Relaxed structures from a DFT study of a Ga vacancy near the interface of SiO2 on GaN(1-100)

They can include metastable forms and reference structures, such as a clean host or a free molecule. Learned potentials proposed many of the starting structures, and made any amorphous part.

A periodic cell (Ga159H8N160O140Si70, charge -1, net moment 2 μB), relaxed in HSE06:
537
Lattice="12.7344 10.3688 0 -12.7344 10.3688 0 -0.7418 0.9081 25.2844" pbc="T T T"
N -1.84 4.7 0.424
N -1.846 15.069 0.385
Ga -1.828 2.727 0.603
N 4.574 4.839 0.628
Ga 1.393 8.04 0.611
N -1.883 9.88 0.65
N 10.855 9.896 0.646
N -11.265 10.038 0.604
N 1.465 10.03 0.605
Ga -1.835 13.093 0.592
N 1.414 15.115 0.631
N 4.576 15.204 0.638
Ga -1.815 18.308 0.646
Ga 1.402 18.418 0.6
Ga 1.412 2.796 0.696
N -5.02 4.606 0.704
N 1.397 4.747 0.678
Ga -1.803 7.931 0.662
Ga -4.993 8.018 0.706
Ga 7.728 8.013 0.689
Ga 1.401 13.159 0.691
N -5.042 14.98 0.653
Ga 4.551 8.05 0.811
Ga -8.178 8.057 0.813
N -8.108 10.011 0.836
N 4.62 10.009 0.832
Ga 4.592 13.244 0.813
Ga -8.127 13.251 0.812
N -5.034 9.983 0.911
N 7.695 9.988 0.906
Ga 7.732 13.061 0.949
Ga -4.986 13.081 0.951
Ga -0.261 15.805 1.378
Ga -0.211 0.241 1.496
Ga -0.25 5.421 1.48
Ga -0.218 10.601 1.498
N -0.22 2.189 1.576
Ga -3.396 5.359 1.553
Ga 2.974 5.477 1.6
N -3.391 7.305 1.634
N -0.184 7.373 1.594
N -0.224 12.546 1.568
Ga -3.41 15.722 1.563
Ga 2.963 15.845 1.599
N -3.4 17.688 1.601
N -0.185 17.747 1.566
Ga -6.563 5.423 1.66
Ga 6.184 5.413 1.662
N -6.573 7.365 1.692
N 2.918 7.419 1.677
N 6.157 7.364 1.687
Ga -3.384 10.587 1.732
Ga 2.984 10.648 1.698
Ga 9.346 10.574 1.726
Ga -9.741 10.653 1.699
N -3.318 12.514 1.723
N 9.405 12.521 1.728
N -9.746 12.602 1.689
N 2.98 12.6 1.69
N 2.92 17.79 1.675
Ga -6.579 10.644 1.844
Ga 6.145 10.63 1.842
N -6.611 12.579 1.839
N 6.113 12.571 1.838
N -0.005 15.078 3.189
N -3.494 15.122 3.322
Ga -0.222 2.816 3.421
N -3.385 4.765 3.422
N -0.232 4.779 3.354
N 2.964 4.81 3.439
Ga 9.313 7.932 3.44
Ga -0.205 8.008 3.43
N -0.209 9.97 3.378
Ga -0.246 13.158 3.424
N 2.976 15.179 3.439
Ga -0.159 18.371 3.394
N -0.193 20.343 3.369
Ga -3.361 2.811 3.526
Ga 2.976 2.856 3.509
Ga -9.781 8.023 3.506
Ga -6.569 8 3.529
Ga -3.381 7.971 3.472
Ga 2.939 8.021 3.507
Ga 6.155 7.985 3.529
N -3.38 9.921 3.528
N 9.348 9.919 3.522
N -9.762 9.98 3.504
N 2.964 9.979 3.502
Ga 2.961 13.22 3.511
Ga -3.347 13.265 3.517
N -6.603 15.177 3.502
N 6.156 15.165 3.498
N -6.58 9.946 3.613
N 6.146 9.943 3.612
Ga -6.566 13.234 3.615
Ga 6.149 13.214 3.612
Ga -1.789 5.414 4.35
Ga 1.35 5.426 4.342
N -1.771 2.166 4.412
N 1.361 2.204 4.381
Ga -4.963 5.416 4.394
Ga 4.548 5.439 4.404
N -8.188 7.384 4.428
N -4.968 7.359 4.424
N -1.777 7.361 4.392
N 1.352 7.377 4.416
N 4.532 7.388 4.429
N 7.754 7.363 4.425
Ga -11.374 10.619 4.375
Ga -1.778 10.606 4.387
Ga 1.351 10.613 4.376
Ga 10.963 10.569 4.385
N 7.776 12.549 4.449
N -1.775 12.552 4.415
N 1.357 12.566 4.384
Ga -4.909 15.77 4.372
Ga 1.362 15.807 4.379
Ga 4.553 15.807 4.407
N 1.365 17.75 4.418
N -1.769 17.995 4.391
Ga -8.185 10.62 4.46
Ga -4.956 10.607 4.456
Ga 4.539 10.611 4.461
Ga 7.769 10.584 4.455
N -8.191 12.571 4.459
N -4.951 12.55 4.45
N 4.536 12.568 4.46
Ga -1.792 2.819 6.237
Ga 1.366 2.833 6.22
N -4.97 4.779 6.235
N -1.796 4.777 6.201
N 1.363 4.789 6.195
N 4.555 4.796 6.245
Ga -1.778 8.008 6.234
N -11.362 9.975 6.215
N -1.782 9.955 6.223
N 1.368 9.966 6.216
N 10.954 9.961 6.237
Ga 1.355 13.202 6.223
Ga -1.79 13.269 6.234
N -4.973 15.155 6.234
N 1.374 15.159 6.206
N 4.563 15.162 6.244
Ga -8.184 8.017 6.27
Ga -4.972 8.008 6.259
Ga 1.369 8.014 6.252
Ga 4.546 8.014 6.269
Ga 7.763 7.999 6.257
N -8.185 9.966 6.276
N -4.972 9.954 6.277
N 4.544 9.966 6.277
N 7.759 9.958 6.279
Ga -8.175 13.212 6.273
Ga -4.955 13.205 6.266
Ga 4.551 13.207 6.276
Ga 7.768 13.193 6.272
N -1.783 15.138 6.344
Ga -1.776 18.356 6.291
Ga 1.37 18.387 6.26
Ga -0.217 5.422 7.147
Ga 2.953 5.43 7.139
N -9.782 12.564 7.147
N 2.952 12.563 7.149
Ga -6.557 15.791 7.143
Ga -3.345 15.771 7.136
Ga 2.952 15.798 7.146
N -0.211 2.189 7.158
Ga -3.375 5.415 7.153
N -6.582 7.373 7.168
N -3.367 7.365 7.157
N -0.2 7.372 7.205
N 2.95 7.382 7.205
N 6.146 7.378 7.169
Ga -9.781 10.609 7.162
Ga -6.576 10.609 7.159
Ga -3.367 10.612 7.154
Ga -0.209 10.61 7.154
Ga 2.945 10.608 7.162
Ga 6.151 10.602 7.162
Ga 9.362 10.597 7.161
N -0.209 12.549 7.157
N -6.57 12.564 7.164
N -3.378 12.551 7.183
N 6.163 12.562 7.165
N 9.358 12.556 7.184
Ga -0.242 15.78 7.152
Ga 6.168 15.792 7.152
N -3.377 17.743 7.171
N -0.183 17.75 7.222
N 2.957 17.753 7.204
Ga -0.202 20.97 7.162
Ga -0.222 2.832 8.981
N -3.378 4.78 8.998
N -0.221 4.789 8.993
N 2.951 4.793 8.974
Ga -6.587 8.015 9.004
Ga -3.361 8.015 8.984
Ga 6.142 8.012 9.004
N -9.776 9.97 8.992
N -6.586 9.964 8.983
N -3.378 9.967 8.989
N -0.204 9.96 8.99
N 2.955 9.968 8.992
N 6.144 9.964 8.986
N 9.353 9.969 8.996
Ga -9.772 13.204 8.966
Ga -6.564 13.211 8.988
Ga -3.388 13.214 9.007
Ga -0.223 13.214 8.971
Ga 2.959 13.204 8.969
Ga 6.166 13.205 8.992
Ga 9.345 13.198 9.02
N -6.569 15.163 8.994
N -3.399 15.158 9.026
N -0.193 15.165 9.031
N 2.963 15.163 8.979
N 6.175 15.159 8.994
Ga -3.368 18.375 8.993
N -0.201 20.332 8.997
Ga -0.181 8.015 9.054
Ga 2.955 8.023 9.057
Ga -0.174 18.379 9.067
Ga 2.96 18.392 9.059
N -1.799 2.197 9.94
N 1.371 2.177 9.862
Ga -4.962 5.404 9.933
Ga -1.804 5.41 9.949
Ga 4.558 5.439 9.872
Ga 1.37 5.453 9.907
N -4.966 7.356 9.86
N 7.758 7.361 9.868
Ga -11.352 10.579 9.936
Ga -8.179 10.594 9.903
Ga -4.992 10.626 9.867
Ga -1.787 10.613 9.902
Ga 1.376 10.583 9.931
Ga 4.55 10.592 9.905
Ga 7.738 10.62 9.873
Ga 10.947 10.604 9.908
N 1.371 12.545 9.864
N -8.168 12.554 9.865
N -4.993 12.579 9.95
N -1.798 12.57 9.937
N 4.567 12.553 9.867
Ga -4.97 15.773 9.94
Ga -1.804 15.772 9.943
Ga 1.38 15.822 9.923
Ga 4.563 15.807 9.876
N -8.179 7.389 9.98
N -1.781 7.363 9.951
N 4.547 7.39 9.981
N 7.742 12.577 9.951
N -1.78 17.734 9.955
N 1.399 7.397 10.08
N 1.412 17.77 10.09
Ga 1.378 2.87 11.636
Ga -4.959 8.035 11.641
Ga 7.77 8.034 11.647
Ga 1.377 13.241 11.636
N 1.361 4.833 11.718
N 4.559 4.804 11.678
N -8.2 9.958 11.724
N -5.011 9.978 11.668
N -1.784 9.954 11.72
N 4.532 9.958 11.727
N 7.721 9.98 11.675
N 10.949 9.952 11.726
Ga -8.18 13.216 11.66
Ga 4.554 13.214 11.663
N 1.373 15.203 11.735
N 4.566 15.171 11.681
Ga -1.792 2.846 11.774
N -4.944 4.774 11.796
N -1.828 4.795 11.804
Ga -8.155 8.023 11.842
Ga -1.776 8.007 11.768
Ga 4.575 8.023 11.842
N -11.346 9.933 11.762
N 1.385 9.932 11.757
Ga -5.018 13.204 11.805
Ga -1.792 13.22 11.768
Ga 7.716 13.2 11.809
N -4.954 15.145 11.808
N -1.827 15.167 11.811
Ga -1.777 18.37 11.771
Ga 1.41 8.013 12.01
Ga 1.415 18.381 12.014
N -9.783 12.597 12.517
N 2.952 12.596 12.519
N -0.162 2.146 12.611
N -6.48 7.331 12.608
N 6.248 7.333 12.613
N -3.412 7.422 12.646
Ga -3.408 10.583 12.583
Ga 9.326 10.58 12.589
N -3.395 12.515 12.634
N -0.163 12.517 12.614
N 9.339 12.514 12.637
Ga 6.151 15.743 12.649
N -3.415 17.791 12.649
Ga -0.213 5.368 12.747
Ga 2.984 5.409 12.654
Ga -6.598 10.546 12.657
Ga -0.203 10.548 12.687
Ga 6.134 10.544 12.662
Ga -9.77 10.615 12.713
Ga 2.96 10.615 12.712
N -6.644 12.509 12.718
N 6.094 12.508 12.721
Ga -6.591 15.744 12.654
Ga -0.212 15.736 12.749
Ga 2.991 15.776 12.663
Ga -0.201 20.913 12.689
Ga -3.391 5.441 12.809
Ga -3.393 15.807 12.807
N -0.243 7.323 12.906
N -0.24 17.693 12.907
N 3.103 7.367 13.105
N 3.109 17.737 13.107
H -3.367 12.787 13.616
H 9.367 12.786 13.619
Si 0.04 2.761 14.239
O -0.187 4.339 14.249
O 2.882 4.443 14.154
Si -6.358 7.967 14.249
Si -3.516 8.183 14.247
O -6.637 9.535 14.18
O 6.096 9.537 14.186
O -3.57 9.775 14.18
O 9.163 9.774 14.186
H -9.843 10.285 14.197
H 2.882 10.281 14.195
Si 0.043 13.133 14.241
Si -9.839 13.228 14.158
Si 2.9 13.226 14.16
O -6.76 14.774 14.182
O 2.903 14.81 14.164
O 5.989 14.773 14.178
Si 6.373 7.968 14.253
O -0.229 9.615 14.262
Si -6.981 13.203 14.32
Si 5.757 13.204 14.323
O -0.179 14.712 14.254
Si -3.517 18.55 14.251
O -0.228 19.985 14.265
Si -0.587 8.079 14.507
Si -0.586 18.447 14.507
O -3.285 5.046 14.591
O -3.284 15.416 14.591
O 1.508 2.299 14.778
O -8.463 12.717 14.816
O 1.511 12.67 14.78
O 4.277 12.712 14.815
O -7.517 7.081 14.944
O 5.212 7.083 14.947
Si 3.636 7.483 14.88
O -4.902 7.607 14.886
O 7.829 7.607 14.889
O -2.13 7.758 14.933
Si 3.641 17.85 14.879
O -2.129 18.127 14.935
O -1.082 1.931 15.05
O -1.078 12.308 15.058
O -6.061 12.523 15.424
O 6.671 12.532 15.437
O -9.042 8.914 15.68
O 3.688 8.916 15.681
O 2.851 6.452 15.839
O 0.158 7.392 15.756
O 2.855 16.821 15.839
O 0.162 17.761 15.754
Si -3.384 4.722 16.16
Si -3.387 15.094 16.159
O -4.844 4.154 16.521
O -4.843 14.512 16.512
Si -1.376 2.304 16.588
O -2.364 3.545 16.586
Si -1.371 12.686 16.595
O -2.359 13.928 16.595
Si -5.476 13.08 16.815
Si 7.258 13.09 16.827
O -4.499 11.864 17.153
O 8.233 11.871 17.158
O -3.143 16.259 17.249
O 0.019 2.729 17.264
O -3.121 5.877 17.256
Si -8.837 9.161 17.283
Si 3.896 9.166 17.284
O 0.023 13.112 17.274
Si 0.095 7.592 17.374
O -1.965 11.422 17.399
O 10.764 11.413 17.397
Si 0.095 17.959 17.371
Si 2.785 6.42 17.468
Si 2.784 16.786 17.467
O 0.4 9.166 17.582
O -9.939 10.291 17.645
O 2.793 10.296 17.646
O 0.399 19.533 17.584
O 1.244 6.592 17.925
O 1.244 16.96 17.924
O -9.105 7.708 17.96
O 3.627 7.712 17.96
O -7.45 9.626 18.001
O 5.28 9.631 18.007
O -6.468 13.331 18.046
O 6.278 13.341 18.068
O 3.417 5.104 18.151
O -1.252 7.293 18.189
Si -3.374 11.463 18.193
Si 9.358 11.467 18.197
O 3.41 15.468 18.151
O -1.255 17.658 18.178
Si -11.291 9.989 18.481
Si 1.441 9.994 18.481
Si -2.617 6.551 18.627
Si -2.624 16.923 18.619
Si 0.432 2.509 18.806
O -3.696 10.038 18.795
O 9.028 10.048 18.807
Si 0.429 12.883 18.816
O 1.645 3.47 19.102
O -3.794 7.529 19.133
O -11.916 11.34 19.056
O 0.813 11.343 19.055
O 1.644 13.838 19.13
O -3.79 17.908 19.137
Si 3.097 4.041 19.339
O -3.315 12.615 19.327
O 9.426 12.625 19.324
Si 3.097 14.412 19.347
O -8.588 13.197 19.394
O 4.149 13.202 19.404
Si -7.005 12.943 19.507
Si 5.732 12.946 19.525
Si -7.104 9.862 19.594
Si 5.625 9.861 19.602
O 1.842 9.02 19.678
O 1.847 19.381 19.676
O -0.774 2.943 19.765
Si -4.176 8.919 19.835
Si 8.555 8.924 19.843
O -6.696 11.403 19.822
O 6.033 11.403 19.835
O -0.782 13.308 19.772
O -2.303 5.623 19.941
O -2.308 15.984 19.922
O -5.79 9.003 20.039
O 6.941 9.004 20.046
Si -2.131 2.407 20.428
Si -2.141 12.773 20.433
O -8.418 9.582 20.518
O 4.311 9.576 20.525
O -6.338 13.8 20.712
O 6.395 13.799 20.737
O 3.102 4.7 20.802
Si -9.811 8.796 20.839
Si 2.916 8.789 20.84
O 3.115 15.08 20.806
O 3.316 7.249 20.913
O 3.331 17.628 20.931
O -1.849 11.293 20.97
O 10.893 11.293 20.959
O -4.579 15.711 21.132
O -4.568 5.335 21.16
O 5.462 5.817 21.209
O -3.309 9.11 21.204
O 9.424 9.118 21.211
O 5.478 16.193 21.228
Si -2.968 5.093 21.329
Si -2.98 15.465 21.311
O -2.636 3.513 21.481
Si 3.868 5.896 21.529
O -2.653 13.885 21.475
Si -6.049 15.164 21.523
Si 6.693 15.163 21.546
Si 3.883 16.272 21.537
O -0.676 8.998 21.776
Si -2.023 9.919 21.797
O -0.674 19.377 21.776
Si -2.021 20.295 21.796
O -10.672 9.178 22.138
O 2.057 9.161 22.143
O -2.387 5.768 22.715
O -2.397 16.152 22.688
Si 0.58 9.297 22.795
Si 0.585 19.679 22.789
O 3.465 5.802 23.103
O -12.416 10.892 23.121
O 0.314 10.88 23.122
O -6.036 15.042 23.14
O 3.486 16.169 23.112
O 6.704 15.049 23.167
O -2.216 10.415 23.313
O 10.524 10.438 23.308
O -4.524 11.044 23.836
O 8.211 11.049 23.834
O -7.305 11.075 23.9
O 5.426 11.079 23.894
O -10.101 11.262 23.857
O 2.63 11.26 23.851
O -4.479 16.976 23.912
O -4.462 6.596 23.953
Si -2.857 6.46 24.115
O -7.102 6.812 24.136
O 5.616 6.819 24.085
Si -2.878 16.837 24.09
O 0.557 18.813 24.146
O 0.549 8.437 24.154
Si -5.85 16.222 24.227
Si -5.833 5.849 24.26
Si -2.991 11.397 24.296
Si 9.743 11.411 24.293
Si -11.631 11.665 24.271
Si 1.098 11.656 24.271
O -2.647 2.604 24.37
O 0.793 2.857 24.375
Si 4.035 6.621 24.366
O -2.296 7.917 24.382
O -2.634 12.955 24.364
O 0.796 13.218 24.372
Si 4.043 16.988 24.379
O -2.307 18.292 24.366
O -9.25 8.098 24.531
O 3.473 8.098 24.528
H -5.692 8.721 24.477
H 7.003 8.739 24.456
Si -8.7 11.672 24.514
Si 4.029 11.67 24.511
Si -5.872 11.543 24.559
Si 6.858 11.541 24.553
O -8.663 13.264 24.555
O 4.072 13.262 24.555
O -5.789 13.112 24.673
O 6.95 13.113 24.666
H 0.739 16.336 24.945
H 0.686 5.99 24.997
